Computed values

We ran r²SCAN on a (11-20) film of TiCoAl2 (about 8 Å thick (on the ordered crystal's own axes), with Ge for the outermost Al) (remark: doubtful: the run may have ended in a false, metastable or unconverged electronic or spin state) and found that its work function φ is 3.82 eV.

When Bi_Se (site 1 of 4) in ordered Sn0.75Ge0.25Se in Pm (1 out of 16) is calculated with optB88-vdW (remark: doubtful: it includes the strain energy of another functional's geometry), the substitution energy E_sub is 1.73 eV.

When the (001) surface of SrIr4Ga2Ge4 in I-42m (8.9 Å thick film) is calculated with r2SCAN+SOC (remark: doubtful: it includes the strain energy of another functional's geometry), the surface energy σ is 1.71 J m⁻².

When the (100) surface of PtNi8 in I4/mmm (11.2 Å thick film) is calculated with PET-OMat-S (machine-learned potential), the surface energy σ is 2.26 J m⁻².

When Pt_Zn in ilmenite-type zinc metasilicate (dopant: Pt, 25%) is calculated with r²SCAN, the cell spin magnetic moment is 2 μB and the largest local spin magnetic moment μ_spin is 1.275 μB.

When Ba_Ca in Ca2Rh3Pt in R-3m (1 out of 8) is calculated with HSE, the substitution energy E_sub is 1.04 eV.

When the (101) surface of SrNi2Ge2 in I4/mmm (15.3 Å thick film) is calculated with r2SCAN+rVV10, the N(E) within ~0.2 eV of EF is 0.510 states/eV per atom.

We ran DSH on Ge_N in C2NH8Br in P21/m (1 out of 4) and found that its calculated largest eigenvalue gap in the neighborhood of the Fermi level is 4.281 eV, its calculated HOMO-LUMO gap is 1.800 eV, its cell spin magnetic moment is 1 μB and its largest local spin magnetic moment μ_spin is 0.182 μB.

When YLuF6 in Fm-3m is calculated with HSE06@PBE, the calculated E_gap is 9.29 eV.

We ran r2SCAN+SOC on the (100) surface of ScRu2Ga2 in P4/mbm (14.1 Å thick film) and found that its N(E) within ~0.2 eV of EF is 0.446 states/eV per atom.

We ran GGA-PBEsol on Sr5CaSe6 in P-62m and found that its formation energy is -1.95 eV per atom.

We ran PET-MAD-S 1.6 (machine-learned potential) on As_i^{0} in YPtAs in P63/mmc (36-atom supercell, referenced to the pure elements) and found that its formation energy E_f is 1.37 eV.

When Ru3CoAl4 in Fmmm is calculated with BEEF-vdW, the N(E) within ~0.4 eV of EF is 0.733 states/eV per atom.

When In2NAs in Pmc21 is calculated with r²SCAN, the volume is 21.2 Å³ per atom.

We ran HSE on the (11-20) surface of ZrNiCuAl in P-6m2 (6.2 Å thick film) and found that its work function φ is 4.42 eV.

When YLuSi2 in Pm is calculated with HSE, the bulk modulus B is 97 GPa.